{"compound": "Si0.5Ge0.5(100)-(2×1), with one H on each dimer atom versus amorphous SiO2 with 4.1 OH per nm²", "system": "initial uptake of PCl3 with no inhibitor, precursor at 10 Pa", "method": "transition-state theory on optB88-vdW//r2SCAN+rVV10 (no better than guessing on published processes)", "remark": "r2SCAN+rVV10 missed its lab check on sticking probabilities; first steps on ideal surfaces, not a film's selectivity; one patch of a glass that a learned potential made; the limits are for a further step that takes 1 s or no time; the slab has a lower form; this approach missed its lab check on selectivity; uptake on H-terminated SiGe may be too low", "lower limit of log10 of the uptake rate on H-terminated SiGe over that on SiO2 (400 °C)": -2.7, "lower limit of log10 of the uptake rate on H-terminated SiGe over that on SiO2 (500 °C)": -2.8, "lower limit of log10 of the uptake rate on H-terminated SiGe over that on SiO2 (600 °C)": -3.9, "upper limit of log10 of the uptake rate on H-terminated SiGe over that on SiO2 (400 °C)": -0.4, "upper limit of log10 of the uptake rate on H-terminated SiGe over that on SiO2 (500 °C)": -0.4, "upper limit of log10 of the uptake rate on H-terminated SiGe over that on SiO2 (600 °C)": -0.3}